First-principles data

Within PBEsol on HSE06 geometries, a vacancy on the O sublattice adjacent to a Nb dopant on a Zr site in monoclinic ZrO$_{2}$ (space group P2$_{1}$/c) (charge 0, spin 1/2, on the O site with 4 Zr at a mean 2.21 Å, about C1 symmetry, nucleus: Zr with 6 O at 2.07 to 2.22 Å, 3.39 Å from the atom with the most spin) (remark: not checked against measurements) is found to have a quadrupole coupling eQVzz/h of ⁹¹Zr of -42.0 MHz.